{"formula": "the reaction SiHCl3* → SiHCl2* + Cl* on Si-terminated CoSi2(111) precovered with 9.0 Cl per nm²", "case": "1.12 nm² cell", "xc": "harmonic transition-state theory on RPBE//rev-vdW-DF2", "remark": "the surface itself rearranges; the layer rearranges into a higher form than its reference, and a lower one may exist; the barrier may be too high, as the path starts above the reactants' lowest state; the saddle has no imaginary mode on a rigid slab; may include a further rebuilding of the surface; the saddle is mainly another motion than the bond's breaking", "log10 of the reverse reaction rate per site in s⁻¹ at unit coverages and 300 °C": 1.6}
{"formula": "hydroxylated α-cristobalite SiO2(101) (single silanols, 4.9 OH/nm²)", "case": "loss peak (mostly the antisymmetric C-H stretch of CH3 bonded to Si) in the infrared difference spectrum (after less before, reacting groups only, field normal to the surface, 20 cm-1 line width) of the step O-SiMe3* + MoO2Cl2 → O-MoO2Cl* + SiMe3Cl (earlier: SiMe3(NMe2) binds at O-H and loses NMe2 as HNMe2), 1.6 nm² cell", "xc": "r2SCAN+rVV10", "remark": "such values missed their lab check in r2SCAN+rVV10; the product may have lower forms", "ν̃_harm [cm^-1]": 3097}
{"formula": "a-InZnO (In:Zn = 1:2)", "case": "Zn atom (bonded to 4 O; 3.41 Å from the defect) at interstitial H (charge -1; as H on metal; nearest metals Zn at 1.9 Å, In at 1.9 Å, Zn at 1.9 Å, Zn at 3.2 Å and Zn at 3.2 Å)", "xc": "DFT-r2SCAN", "remark": "such values missed their lab check; a learned potential made the glass; usually not the lowest form at this charge; includes a lasting rearrangement of the glass; the sign means little, as η is near 1", "C_Q(⁶⁷Zn) [MHz]": 15.9, "η_Q": 0.98}
{"formula": "HfZrO4", "sg": "Pc", "case": "Sr on Hf's site next to Sr on Hf's site, polar orthorhombic phase, Hf and Zr in alternate (001) planes, charge -1, spin 1/2, about C1 symmetry, nucleus: Sr with 8 O at 2.22 to 2.70 Å, part of the defect, 2.28 Å from the atom with the most spin", "xc": "DD-PBE0 on HSE06 geometries", "remark": "this charge is never the stable one; the sign means little, as η is near 1", "⁸⁷Sr quadrupolar coupling constant C_Q [MHz]": 50.5}
{"formula": "CH2CH/Ti5Si3(0001) with mixed Si/Ti termination", "xc": "rev-vdW-DF2", "remark": "this method missed its lab check; the program warned about an electronic state; some starts fell apart, so it may be short-lived", "ΔE_f [CH4(g)/H2(g) reference] [eV]": 0.68}
{"formula": "single Ir interstitial in H-free a-SiOC containing 9% C", "case": "charge 0, mean over cells", "xc": "DFT-r2SCAN", "remark": "the glass is a bond-switching model", "Bader charge of Ir at the transition state of migration [e]": -0.25, "M_tot (migration transition state) [μ_B]": 1, "distance from Ir to its nearest atom at the transition state of migration [angstrom]": 1.97, "elastic strain energy of the glass network at the migration transition state [eV]": 3.66}
{"formula": "H adsorbed on clean GaAs(110), coverage 8.9 nm⁻²", "case": "removal of one surface atom as GaH(g), 1.35 nm² cell", "xc": "rev-vdW-DF2//r2SCAN+rVV10", "remark": "not checked against measurements; an upper bound", "ΔE_removal at the most favorable site found, with any ligands drawn from the surface [eV]": 3.69}
{"formula": "Si–O bond cleavage in Si(CH2Cl)(CH3)2-OSiH3 (silylated oxide or low-k film cluster model) by OH⁻ in aqueous solution", "case": "3 further explicit waters, etchant at 1 mol/L, associative path", "xc": "r2SCAN-D4/SMD//B3LYP-D4", "remark": "this method missed its lab check", "reactant-complex free energy at 25 °C, referenced to the free reactants [kJ mol⁻¹]": 29.2, "G(TS1) − G(separated reactants) for Si–O formation at 25 °C [kJ mol⁻¹]": 63.2, "Gibbs energy of the addition intermediate at 25 °C measured from the isolated reactants [kJ mol⁻¹]": 52.2, "relative free energy of TS2 at 25 °C (Si-O cleavage, separated reactants taken as zero) [kJ mol⁻¹]": 57.6, "relative Gibbs energy of the post-reaction complex (25 °C, separated reactants as zero) [kJ mol⁻¹]": -5.4}